Crystal; System; Theory; Remark; Result
the aqueous cleavage of the Si-N bond of SiH2(NH2)-NHSiH3 (a cluster model of hydrogen-rich nitride or polysilazane) by OH⁻; 3 further explicit waters, etchant at 1 mol/L, associative path; r²SCAN-D4/SMD//B3LYP-D4; "this method missed its lab check; ωB97M-V's Si-N barriers are far below those from measured etch rates"; "activation free energy at 25 °C (largest rise from the reactants or any earlier minimum) 44.0 kJ mol⁻¹; per-bond log10 TST rate (rate in s⁻¹) for 1 M etchant at T = 25 °C 5.1"
Hf0.5Zr0.5O2 in the polar orthorhombic Pca2_1 structure with Y replacing 6.25% and Gd replacing 6.25% of the cations, charge-balanced by vacancies on 3.12% of the O sites; zero pressure, single Hf14Zr14Y2Gd2O62 SQS realization, lowest switching path found with all atoms free to move independently, 32 f.u.; r²SCAN+rVV10; 4f levels left out; "transition-state cell volume normalized per cation site 34.12 Å³; calculated E_gap (at the transition state) 3.8 eV"
Mo(110)-(2×1)-O (θ = 1/2, 3-fold hollow sites); Cl atom (bonded to 3 Mo of the surface) of reacted AlCl3 (split into AlCl2 (on O) and Cl (on Mo)), areal coverage of 0.89 per square nanometer; PBEsol ΔSCF on r²SCAN+rVV10 geometries; "not checked against measurements; other products may be lower"; ΔBE(Cl 2p3/2) vs. Cl bonded to Al in AlCl3(g) (adsorbate-free surface work function Φ added) -2.19 eV
gas-phase dissociation SnH3(OiPr)⁻ → SnH3 + OiPr⁻; -; ωB97M-V//ωB97X-D3(BJ); not checked against measurements; fragmentation energy at 0 K 1.59 eV